Simulation summary

Crystal & Symmetry & System & Method & Remark & Result \\
\hline
Mg2SnZnO4 & Pm & - & DFT-PBEsol & - & bulk modulus 91 GPa \\
Sr$_2$Ga$_3$ & Cmcm, orthorhombic & neutral strontium-site vacancy (7-fold site), Sr-rich environment, 50 atoms per supercell & DFT-HSE06 & doubtful: it includes the strain energy of another functional's geometry & formation energy 2.43 eV \\